The (110) facet of WSi (tungsten silicide) (P4/nmm) was studied in r²SCAN, where its E<sub>surf</sub> equals 2.47 J m-2.
The (103) facet of B<sub>2</sub>Fe<sub>5</sub>Si (I4/mcm) was studied in GGA-PBEsol, where its E<sub>surf</sub> equals 2.85 J m-2.
The (111) facet of fluorite-type strontium chloride was studied in r²SCAN, where its E<sub>surf</sub> equals 0.23 J m-2.
Within r²SCAN, the (110) facet of Fe<sub>3</sub>MoO<sub>6</sub> (iron molybdenum oxide) (Ia-3) is found to have an E<sub>surf</sub> of 1.04 J m-2.
The (211) facet of HNi<sub>3</sub>Si (Pm-3m) (treated as non-magnetic) was studied in r²SCAN, where its E<sub>surf</sub> equals 1.63 J m-2.
Within r²SCAN, the (010) facet of lithium gallium sulfide (Pna2<sub>1</sub>) (terminated at a different atomic plane) is found to have an E<sub>surf</sub> of 0.54 J m-2.
The (10-1) facet of GeLiTe<sub>2</sub> (P2/m) was studied in r2SCAN+rVV10, where its E<sub>surf</sub> equals 0.26 J m-2.
The (01-15) facet of Nb-V-Mn compound Nb<sub>2</sub>VMn<sub>3</sub> (R-3m) was studied in r²SCAN, where its E<sub>surf</sub> equals 2.54 J m-2.
Within r²SCAN, the (112) surface of V8MoGe (P2/m) is found to have an E<sub>surf</sub> of 2.43 J m-2.
The (100) facet of Mn-Al compound Mn<sub>3</sub>Al (Pm-3m) was studied in r²SCAN, where its E<sub>surf</sub> equals 1.73 J m-2.
The (01-12) surface of Mn2Fe2Co (R-3m) was studied in r²SCAN, where its E<sub>surf</sub> equals 1.89 J m-2.
Within r²SCAN, the (100) surface of Cu2HgSiTe2S2 (C2) (remark: may be polar) is found to have an E<sub>surf</sub> of 0.81 J m-2.
Within r²SCAN, the (110) surface of CoPd5Si2 (P-1) is found to have an E<sub>surf</sub> of 1.56 J m-2.
The (10-11) facet of Sr-Ni-Pd compound Sr<sub>5</sub>Ni<sub>2</sub>Pd<sub>11</sub> (R-3m) was studied in r²SCAN, where its E<sub>surf</sub> equals 1.18 J m-2.
Within r2SCAN+rVV10, the (001) facet of SrPbAs<sub>2</sub> (strontium lead arsenide) (I-42d) (remark: perhaps lowered by a distortion) is found to have an E<sub>surf</sub> of 0.30 J m-2.
The (110) facet of Mn-Pd compound Mn<sub>3</sub>Pd (Pm-3n) was studied in r²SCAN, where its E<sub>surf</sub> equals 1.63 J m-2.
The (100) surface of Cu3Ga5P2Se6 (I-43m) was studied in r2SCAN+rVV10, where its E<sub>surf</sub> equals 0.84 J m-2.
Within r²SCAN, the (100) facet of V-Ru-Tl compound V<sub>6</sub>RuTl (Pm-3) is found to have an E<sub>surf</sub> of 2.23 J m-2.
The (10-1) facet of Ti<sub>5</sub>O<sub>7</sub> (titanium oxide) (C2/m) was studied in r²SCAN, where its E<sub>surf</sub> equals 1.31 J m-2.
The (001) surface of SrI2 (Pbca) was studied in r2SCAN+rVV10, where its E<sub>surf</sub> equals 0.31 J m-2.
Within r2SCAN+rVV10, the (010) facet of lanthanum tantalum oxynitride (Ima2) is found to have an E<sub>surf</sub> of 1.94 J m-2.
Within r²SCAN, the (10-11) facet of Ti-Mo-Fe compound Ti<sub>2</sub>MoFe<sub>6</sub> (P-62m) is found to have an E<sub>surf</sub> of 2.65 J m-2.
The (211) facet of KCuNiF<sub>6</sub> (potassium copper nickel fluoride) (P4/nmm) was studied in r2SCAN+U, where its E<sub>surf</sub> equals 0.73 J m-2.
Within r²SCAN, the (110) facet of Bi<sub>2</sub>Ge<sub>2</sub>MnNiO<sub>12</sub>Sr<sub>2</sub> (Cc) is found to have an E<sub>surf</sub> of 0.99 J m-2.